Simulation summary

With r2SCAN+rVV10, we obtain for hexagonal wurtzite GaN (biaxially strained (+3%) (0001) film, coherent polarization reversal through the layered hexagonal phase) (remark: this method missed its lab check; real films switch at far lower fields) an intrinsic switching field from the maximum slope of the energy path, forward of 34.8 MV/cm and a theoretical intrinsic coercivity from the steepest slope of the polarization-reversal path, backward of 34.8 MV/cm. With DFT (PBEsol), we obtain for wurtzite Al<sub>0.75</sub>Sc<sub>0.25</sub>N containing 8.33 at.% lutetium relative to total cations (fully relaxed, one Al<sub>32</sub>Sc<sub>12</sub>Lu<sub>4</sub>N<sub>48</sub> SQS, uniform switching through the layered hexagonal (P6_3/mmc) structure) (remark: the same calculation in r2SCAN+rVV10 missed its lab check; real films switch at far lower fields) an intrinsic switching field from the maximum slope of the energy path, forward of 11.7 MV/cm and a theoretical intrinsic coercivity from the steepest slope of the polarization-reversal path, backward of 10.5 MV/cm. Calculations on wurtzite Ga<sub>0.75</sub>Sc<sub>0.25</sub>N containing 2.08 at.% lutetium relative to total cations (fully relaxed, one Ga<sub>35</sub>Sc<sub>12</sub>LuN<sub>48</sub> SQS, uniform switching through the layered hexagonal (P6_3/mmc) structure) with r2SCAN meta-GGA (remark: the same calculation in r2SCAN+rVV10 missed its lab check; real films switch at far lower fields) yield an intrinsic switching field from the maximum slope of the energy path, forward of 25.6 MV/cm and a theoretical intrinsic coercivity from the steepest slope of the polarization-reversal path, backward of 25.3 MV/cm. With DFT-LDA, we obtain for Y–Si co-doped polar o-phase HfO<sub>2</sub> (Pca2_1) with Y on 12.5% and Si on 6.25% of cation sites, compensated by vacancies on 3.12% of O sites (fully relaxed, one Hf<sub>26</sub>Y<sub>4</sub>Si<sub>2</sub>O<sub>62</sub> SQS, uniform shift-across (SA) switching path through Pbcm, O passing through the cation planes) (remark: the same calculation in r2SCAN+rVV10 missed its lab check; the polar phase is strongly distorted; real films switch at far lower fields) an intrinsic switching field from the maximum slope of the energy path, forward of 20.9 MV/cm and a theoretical intrinsic coercivity from the steepest slope of the polarization-reversal path, backward of 27.7 MV/cm. With r2SCAN+rVV10, we obtain for Mg-Ta co-doped wurtzite AlN with 33.3% Mg and 16.7% Ta on the cation sites (fully relaxed, one Al<sub>24</sub>Mg<sub>16</sub>Ta<sub>8</sub>N<sub>48</sub> SQS, uniform switching through the layered hexagonal (P6_3/mmc) structure) (remark: this method missed its lab check; real films switch at far lower fields) an intrinsic switching field from the maximum slope of the energy path, forward of 4.5 MV/cm and a theoretical intrinsic coercivity from the steepest slope of the polarization-reversal path, backward of 6.1 MV/cm. With DFT (PBEsol), we obtain for Mg-Sn co-doped wurtzite AlN with 12.5% Mg and 12.5% Sn on the cation sites (fully relaxed, one Al<sub>36</sub>Mg<sub>6</sub>Sn<sub>6</sub>N<sub>48</sub> SQS, uniform switching through the layered hexagonal (P6_3/mmc) structure) (remark: the same calculation in r2SCAN+rVV10 missed its lab check; real films switch at far lower fields) an intrinsic switching field from the maximum slope of the energy path, forward of 23.2 MV/cm and a theoretical intrinsic coercivity from the steepest slope of the polarization-reversal path, backward of 22.6 MV/cm. Calculations on polar Pca2₁ HfO<sub>2</sub> containing Gd on 6.25% of cation sites together with compensating O-site vacancies on 1.56% of O sites (fully relaxed, one Hf<sub>30</sub>Gd<sub>2</sub>O<sub>63</sub> SQS, uniform shift-across (SA) switching path through Pbcm, O passing through the cation planes) with DFT-LDA (remark: the same calculation in r2SCAN+rVV10 missed its lab check; real films switch at far lower fields) yield an intrinsic switching field from the maximum slope of the energy path, forward of 18.9 MV/cm and a theoretical intrinsic coercivity from the steepest slope of the polarization-reversal path, backward of 18.7 MV/cm. With DFT (PBEsol), we obtain for wurtzite AlN containing 16.7 at.% scandium relative to total cations (fully relaxed, one Al<sub>40</sub>Sc<sub>8</sub>N<sub>48</sub> SQS, uniform switching through the layered hexagonal (P6_3/mmc) structure) (remark: the same calculation in r2SCAN+rVV10 missed its lab check; real films switch at far lower fields) an intrinsic switching field from the maximum slope of the energy path, forward of 17.3 MV/cm and a theoretical intrinsic coercivity from the steepest slope of the polarization-reversal path, backward of 17.4 MV/cm.